Computed values

compound	symmetry	functional	cohesion energy calculated with SO coupling [eV per atom]
trigonal K₂LiIrH₆	#164	DFT-r2SCAN	2.90